DFT results

Task: estimate the DFT-r2SCAN result for MoPdPt (Pmmm).
Answer: Mo 4d PDOS at E<sub>F</sub> (states/eV/Mo atom) 1.03, Pd 4d PDOS at E<sub>F</sub> (states/eV/Pd atom) 0.29 and Pt 5d PDOS at E<sub>F</sub> (states/eV/Pt atom) 0.33

Task: estimate the DFT-r2SCAN result for BaInRhSr2 (P4/mmm).
Answer: Ba 5d PDOS at E<sub>F</sub> (states/eV/Ba atom) 0.88, Sr 4d PDOS at E<sub>F</sub> (states/eV/Sr atom) 0.33, Rh 4d PDOS at E<sub>F</sub> (states/eV/Rh atom) 0.42, In 5s PDOS at E<sub>F</sub> (states/eV/In atom) 0.016 and In 5p PDOS at E<sub>F</sub> (states/eV/In atom) 0.68